crystal, space group, functional, result
ScTe3, Cmcm, r2SCAN+rVV10, "exfoliation energy normalised by in-plane area 24.3 meV/Å^2; exfoliation energy E_exf 55 meV/atom; density of states D(E_F) of the free-standing layer 0.23 per eV per atom; monolayer work function 4.78 eV; single-layer thickness (outermost atoms, center to center) 8.67 Å"
PtI2, P21/c, r2SCAN+rVV10, exfoliation energy normalised by in-plane area 23.9 meV/Å^2; exfoliation energy E_exf 119 meV/atom; ionization potential of the 2D sheet 5.78 eV
BaCuAl, P4/nmm, r2SCAN+rVV10, "exfoliation energy normalised by in-plane area 34.1 meV/Å^2; exfoliation energy E_exf 100 meV/atom; density of states D(E_F) of the free-standing layer 0.70 per eV per atom; monolayer work function 2.18 eV; single-layer thickness (outermost atoms, center to center) 5.68 Å"
Nb3WSe8, Cm, r2SCAN+rVV10, exfoliation energy normalised by in-plane area 23.6 meV/Å^2; exfoliation energy E_exf 80 meV/atom; monolayer work function 5.60 eV; single-layer total magnetization 1 μB per formula unit
SnSe2, R-3m, r2SCAN+rVV10, exfoliation energy normalised by in-plane area 15.6 meV/Å^2; exfoliation energy E_exf 66 meV/atom; interlayer binding energy for an energetically more favourable stacking 17.1 meV/Å^2
Ba2Se, P-3m1, r2SCAN+rVV10, "exfoliation energy normalised by in-plane area 49.0 meV/Å^2; exfoliation energy E_exf 302 meV/atom; density of states D(E_F) of the free-standing layer 0.83 per eV per atom; monolayer work function 3.14 eV; single-layer thickness (outermost atoms, center to center) 3.89 Å"
Sr2(CN2)I2, C2/m, r2SCAN+rVV10, exfoliation energy normalised by in-plane area 11.3 meV/Å^2; exfoliation energy E_exf 35 meV/atom; ionization potential of the 2D sheet 6.88 eV
NiTeSe2, P21, r2SCAN+rVV10, exfoliation energy normalised by in-plane area 25.5 meV/Å^2; exfoliation energy E_exf 140 meV/atom; ionization potential of the 2D sheet 5.09 eV
TaWTe4, Cm, r2SCAN+rVV10, exfoliation energy normalised by in-plane area 23.1 meV/Å^2; exfoliation energy E_exf 89 meV/atom; rigid-layer exfoliation energy 28.4 meV/Å^2; density of states D(E_F) of the free-standing layer 0.24 per eV per atom; vacuum level difference between the two sides of the monolayer 0.01 eV
PdRhSe4, P2/m, r2SCAN+rVV10, "exfoliation energy normalised by in-plane area 45.9 meV/Å^2; exfoliation energy E_exf 182 meV/atom; density of states D(E_F) of the free-standing layer 0.79 per eV per atom; monolayer work function 5.76 eV; single-layer thickness (outermost atoms, center to center) 2.80 Å"
VTe, P4/nmm, r2SCAN+rVV10, exfoliation energy normalised by in-plane area 21.0 meV/Å^2; exfoliation energy E_exf 80 meV/atom; ionization potential of the 2D sheet 5.02 eV
YPSe2S2, P-1, r2SCAN+rVV10, "exfoliation energy normalised by in-plane area 15.2 meV/Å^2; exfoliation energy E_exf 55 meV/atom; ionization potential of the 2D sheet 6.64 eV; single-layer electron affinity 4.27 eV; single-layer thickness (outermost atoms, center to center) 5.24 Å"
Co2Se2BrCl, Pmm2, r2SCAN+rVV10, exfoliation energy normalised by in-plane area 18.3 meV/Å^2; exfoliation energy E_exf 49 meV/atom; density of states D(E_F) of the free-standing layer 0.15 per eV per atom; band overlap energy of an isolated layer 0.25 eV; vacuum level difference between the two sides of the monolayer 0.42 eV